r2SCAN gives ZnBaAs (Immm, #71) a formation energy of -0.91 eV/atom.
r2SCAN gives CoTa₂B₅ (Cmcm, #63) a formation energy of -0.59 eV/atom.
HSE06+D3 predicts that Mg₂SrBr₆ (P3̄1m, #162) has a formation energy of -1.86 eV/atom.
LDA gives Zr₄Mg₆As₅Se₅ (P3̄m1, #164) a formation energy of -1.17 eV/atom.
r2SCAN+U gives Ba2FeAl3O8 (P3) a formation energy of -3.07 eV/atom.
r2SCAN gives VP₂O₇ (P2₁, #4) a formation energy of -2.43 eV/atom.
r2SCAN predicts that AgYTe₂ (R3̄m, #166) has a formation energy of -1.03 eV/atom.
r2SCAN gives AgSrNaC₄ (R3m, #160) a formation energy of 0.27 eV/atom.
r2SCAN predicts that Li3ScO3 (Cm) has a formation energy of -2.67 eV/atom.
r2SCAN+U gives MgBeMnO4 (Pnma) a formation energy of -2.58 eV/atom.
r2SCAN gives Pt₄RbP (P3m1, #156) a formation energy of -0.15 eV/atom.
r2SCAN gives CuRh₂Sc (Fm3̄m, #225) a formation energy of -0.51 eV/atom.
r2SCAN+U predicts that CoCs₅Cl₄F₄ (P4/mmm, #123) has a formation energy of -2.36 eV/atom.
r2SCAN+rVV10 gives LuTlTeSe (R3m, #160) a formation energy of -1.34 eV/atom.
r2SCAN predicts that Cu3Cd4ThO12 (Im-3) has a formation energy of -1.10 eV/atom.
r2SCAN+rVV10 gives Cs5CuN2 (Cmcm) a formation energy of 0.18 eV/atom.
r2SCAN gives PdLaSi₃ (I4mm, #107) a formation energy of -0.73 eV/atom.
Experimentally, PbF2 (phase not stated) has a formation enthalpy of -158.5 kcal/mol (single crystal, 298 K). r2SCAN+rVV10 gives PbF2 (P-62c) a formation energy of -2.59 eV/atom.
r2SCAN+rVV10 predicts that Sr₁₇Cs₇I₃₉ (P1, #1) has a formation energy of -1.88 eV/atom.
r2SCAN+rVV10 gives HgScBr3 (P-3) a formation energy of -1.52 eV/atom.
r2SCAN gives CuCsSe₃ (P1̄, #2) a formation energy of -0.54 eV/atom.
r2SCAN predicts that RhKF₆ (R3̄, #148) has a formation energy of -2.07 eV/atom.
r2SCAN+D4 gives C3S2Cl4 (Cmcm) a formation energy of -0.05 eV/atom.
r2SCAN predicts that Ga₃FeS₆ (P1, #1) has a formation energy of -0.70 eV/atom.